Calculated properties

formula, space group, method, cell volume per atom [Å^3/atom]
InAl2PSb2, #8, PET-MAD-S 1.6 (machine-learned potential), 28.0